Q: What does PBEsol give for monoclinic Ag2HgSiSTe3 (space group Cm)?
A: The formation energy from the elements is -0.13 eV atom⁻¹.

Q: What does PBEsol give for tetragonal BaAg2S2 (space group I4/mmm)?
A: The a is 4.029 Å, the lattice parameter c is 13.28 Å, the density ρ is 6.428 g/cm3 and the nearest-neighbor distance averaged over all atoms is 2.764 Å.

Q: What does SevenNet-l3i5 (machine-learned potential) give for cubic BaAsO3 (space group Fm-3m)?
A: The bulk modulus B_0 is 119 GPa.

Task: estimate the rVV10 result for SnHfNb2S8 (space group P2/m).
Answer: a 6.358 Å, unit-cell parameter b 3.565 Å, lattice parameter c 11.60 Å, density ρ 4.671 g/cm3, nearest-neighbor distance averaged over all atoms 2.525 Å and lattice angle β of the conventional cell 90.43 degrees

Q: What does PBEsol+DMFT give for tetragonal Sr2Cr3As2O2 (space group I-4m2) ((001)-plane biaxial strain: -3%)?
A: The max. long-lived d moment (PM state) is 3.680 Bohr magnetons and the highest instantaneous on-site magnetic moment of the d electrons is 3.781 Bohr magnetons.

Q: What does PET-OMat-S (machine-learned potential) give for monoclinic Na2AcYTe3S (space group Pm)?
A: The V/N is 33.3 Å³ per atom.

Q: What does PBEsol give for BeZnS2 (space group I-42d)?
A: The V/N is 16.5 Å³ per atom.

Q: What does PET-OMat-S (machine-learned potential) give for tetragonal Ti2WCu (space group P4/mmm)?
A: The bulk modulus B_0 is 143 GPa.

Task: estimate the LDA result for cubic ScNiAs (space group F-43m).
Answer: lowest zone-center optical phonon frequency (negative if imaginary) 224.2 cm⁻¹

Task: estimate the PBEsol+D3 result for tetragonal CsCdAs (space group P4/nmm).
Answer: calculated band gap 0.15 eV

Task: estimate the PBEsol result for rhombohedral CdTl4P4S (space group R3m).
Answer: formation energy from the elements 0.06 eV atom⁻¹

Task: estimate the mBEEF result for tetragonal RbAgBr2 (space group P4/nmm).
Answer: harmonic average of the effective mass of holes over crystal directions 1.140 m_0

Q: What does PBEsol give for cubic rubidium hexafluorotantalate (space group Fm-3m) (+1% uniaxial deformation along [001]) (remark: without LO-TO splitting)?
A: The highest phonon wavenumber at q = 0 (without LO–TO splitting) is 679 cm⁻¹.

Task: estimate the HSE06+BSE result for tetragonal AgAlSiSe4 (space group I-4) (+1% uniaxial deformation along [001]).
Answer: n(589 nm) with excitonic effects 2.839

Task: estimate the AM05 result for MnRuAuAl (space group F-43m).
Answer: density of states N(E) averaged over approximately E_F ± 0.2 eV 0.541 states/eV per atom, average electron speed at the Fermi level 4.174 10⁵ m/s, spin polarization P close to the Fermi level -26.09 % and largest single-site spin moment (m_max) 3.509 Bohr magnetons

Task: estimate the PBEsol result for Rb2InBiI6 (space group R-3).
Answer: CBM effective mass 0.18 m_0

Q: What does LDA give for BClBrI (space group P21/m) (at 1 GPa) (remark: without LO-TO splitting)?
A: The highest phonon wavenumber at q = 0 (without LO–TO splitting) is 885 cm⁻¹.

Task: estimate the PET-OMat-S+D3(BJ) (machine-learned potential) result for orthorhombic SnCl3Br (space group Pmn2_1) (at p = 3 GPa) (remark: without LO-TO splitting).
Answer: highest phonon wavenumber at q = 0 (without LO–TO splitting) 380 cm⁻¹

Task: estimate the r²SCAN+D3(BJ)-ATM result for TiSi3C4 (space group Pmm2) (+1% biaxial strain in the (001) plane, other dimensions held).
Answer: lowest zone-center optical phonon frequency (negative if imaginary) 207.7 cm⁻¹, direction-averaged optical dielectric constant 9.198 and direction-averaged n(0) 3.033

Task: estimate the rMS-RPBEl result for tetragonal KBaSeI (space group P4/mmm).
Answer: formation energy from the elements -1.71 eV atom⁻¹

Task: estimate the M08-HX result for orthorhombic CdZn5Te6 (space group Pmm2).
Answer: calculated minimum direct energy gap 4.681 eV

Task: estimate the HSE06 result for chalcopyrite ZnGeSb2 (space group I-42d).
Answer: V/N 28.7 Å³ per atom

Task: estimate the PET-OMAD-S (machine-learned potential) result for tetragonal Sc3Ir2In (space group P4/mmm).
Answer: C44 68.32 GPa, Poisson's ratio from the Hill-averaged bulk and shear moduli 0.283, isotropic aggregate V_P 4.253 km s⁻¹, transverse sound velocity v_t of the polycrystalline aggregate 2.340 km s⁻¹ and elastic Debye temperature θ_D 295.6 K

Task: estimate the PBEsol+D3(BJ) result for monoclinic AuNO2F6 (space group P2/m) (at p = 2 GPa).
Answer: V/N 11.8 Å³ per atom

Q: What does PBEsol give for FrInO2 (space group I-42d) (-1% uniaxial strain along [100])?
A: The V/N is 21.3 Å³ per atom.

Q: What does SevenNet-0+D3(BJ) (machine-learned potential) give for monoclinic C4O6 (space group P2_1/c) (remark: doubtful: it relaxed to a cell whose proportions differ from the given one's by over 8%)?
A: The lowest zone-center optical phonon frequency (negative if imaginary) is -30.38 cm⁻¹.

Task: estimate the HSE06 result for rhombohedral BaSrPtSi (space group R3m).
Answer: lowest zone-center optical phonon frequency (negative if imaginary) 64.40 cm⁻¹

Task: estimate the r²SCAN+SOC result for trigonal CsSrTlCl6 (space group P312) (remark: doubtful).
Answer: harmonic average of the effective mass of holes over crystal directions 5.703 m_0

Q: What does PBEsol give for Zn4STe3 (space group I-42m)?
A: The C33 is 77.82 GPa, the C44 is 35.46 GPa, the Poisson's ratio from the Hill-averaged bulk and shear moduli is 0.297, the isotropic aggregate V_P is 4.061 km s⁻¹, the transverse sound velocity v_t of the polycrystalline aggregate is 2.182 km s⁻¹ and the elastic Debye temperature θ_D is 246.5 K.

Task: estimate the TASK result for tetragonal Hf4RhIn (space group P4/mmm) ((001)-plane biaxial strain: -2.4%).
Answer: density of states N(E) averaged over approximately E_F ± 0.2 eV 0.510 states/eV per atom

Q: What does HSE06+D3(BJ) give for trigonal HfSn3SSe7 (space group P3m1) ((0001)-plane biaxial strain: +1.2%)?
A: The calculated minimum direct energy gap is 1.663 eV, the strain energy is 3.089 meV per atom and the average in-plane stress (tensile positive) is 1.681 GPa.

Task: estimate the PBEsol result for orthorhombic Na2Pd3Se4 (space group Fmmm).
Answer: lowest zone-center optical phonon frequency (negative if imaginary) 16.88 cm⁻¹